| Formula | Space group | Case | Functional | Remark | Midgap formation energy [eV] |
|---|---|---|---|---|---|
| Ga$_7$BN$_8$ | Cm | $\mathrm{C_{N}}$, 4b (0.08 0.28 0.53), allowed μ$_i$ giving the lowest defect E$_{form}$ | r2SCAN with HSE06 band edges | - | 1.54 |
| Sr$_2$ZnPdO$_5$ (strontium zinc palladium oxide) | Cmc2$_1$ | $\mathrm{La_{Sr}}$, lattice site 4a (0 0.13 0.37), host decomposition products as atomic reservoirs | r2SCAN with HSE06 band edges | further charges may be stable | -0.24 |
| beta-SrNH | - | $\mathrm{v_{Sr}}$, optimal growth conditions for forming the defect | r2SCAN with HSE06 band edges | - | 2.27 |
| B$_2$CS | I-42d | $\mathrm{v_{S}}$, optimal growth conditions for forming the defect | r2SCAN with HSE06 band edges | further charges may be stable | 2.74 |
| La$_2$Zn$_2$O$_5$ (lanthanum zinc oxide) | Pnma | $\mathrm{Al_{Zn}}$, Wyckoff position 4a at (0, 0, 0), chemical potentials most favourable to the defect | r2SCAN with HSE06 band edges | further charges may be stable | 0.15 |
| brannerite-type CdV2O6 | C2/m | Cd vacancy, in the growth that favours it most | r2SCAN with HSE06 band edges | - | 2.20 |
| C2H9BKN | P21/c | S on N's site, in equilibrium with the phases into which the crystal would decompose | r2SCAN+rVV10 with HSE06 band edges | - | 3.50 |
| Cs2Te2 | Pbam | I on Te's site, in the growth that favours it most | r2SCAN+rVV10 with HSE06 band edges | - | 0.94 |
| BiSbTe$_3$ | P2/m | $\mathrm{Te_{Sb}}$, optimal growth conditions for forming the defect | r2SCAN+rVV10 with HSE06 band edges | further charges may be stable | 0.59 |
| HT-clinoenstatite MgSiO$_3$ | - | $\mathrm{Ce_{Mg}}$, 4e site, x = 0, y = 0.74, z = 0.25, in the growth limit that most favours the defect | r2SCAN with HSE06 band edges | further charges may be stable | 0.91 |
| ZnSiAsP | I2$_1$2$_1$2$_1$ | $\mathrm{C_{As}}$, optimal growth conditions for forming the defect | r2SCAN with HSE06 band edges | - | 1.59 |
| Ba$_3$Sb$_2$S$_7$ | C2/c | $\mathrm{H_{i}}$, optimal growth conditions for forming the defect | r2SCAN+rVV10 with HSE06 band edges | - | 1.14 |
| Ca$_5$B$_3$O$_9$F | Cm | $\mathrm{N_{O}}$, 4b (0.43 0.23 0.24), allowed μ$_i$ giving the lowest defect E$_{form}$ | r2SCAN with HSE06 band edges | - | 1.82 |
| NaSmSe$_2$ (sodium samarium selenide) | R-3m | $\mathrm{v_{Se}}$, optimal growth conditions for forming the defect | r2SCAN+rVV10 with HSE06 band edges | further charges may be stable | 0.17 |
| orthorhombic Sr2Si | Pnma | N on Si's site, in the growth that favours it most | r2SCAN with HSE06 band edges | - | 0.99 |
| Sr$_2$MgSb$_2$ (strontium magnesium antimonide) | Cmc2$_1$ | $\mathrm{H_{i}}$, optimal growth conditions for forming the defect | r2SCAN+rVV10 with HSE06 band edges | - | 1.38 |